DFT results

Q: What does SevenNet-l3i5 (machine-learned potential) give for LuTaO4 (Cmc21)?
A: The bulk modulus B0 is 114 GPa.

Q: What does r²SCAN+rVV10 give for MgMnCoPt (P-42m) (-1% biaxial strain in the (100) plane)?
A: The DOS within ~0.4 eV of EF is 0.627 states/eV per atom, the spin polarization near the Fermi level is -37.42 % and the highest spin moment of any atom is 3.721 μ_B.

Q: What does r²SCAN+SOC give for In2AgAu3Sn3 (P3m1, trigonal) (+4.5% shear, axes [11-20] and [0001]) (remark: doubtful)?
A: The DOS within ~0.2 eV of EF is 0.299 states/eV per atom.

Q: What does optB88-vdW give for ordered PtSe1.75Te0.25 (P3m1, trigonal) (remark: doubtful: it includes the strain energy of another functional's geometry)?
A: The ΔHf is -0.32 eV atom⁻¹.

Task: estimate the DFT (LDA) result for Al3B5P5As3 (P3m1, trigonal).
Answer: volume 15.1 Å^3/atom

Q: What does DFT (r2SCAN) give for K2FeRuO6 (R3m, rhombohedral)?
A: The theoretical band-gap energy is 0.00 eV.

Task: estimate the SCAN+rVV10 result for ScBiTe (P4/nmm, tetragonal).
Answer: volume 26.8 Å^3/atom

Task: estimate the r²SCAN+rVV10 result for TaPt2SSe5 (P3m1, trigonal).
Answer: volume 21.6 Å^3/atom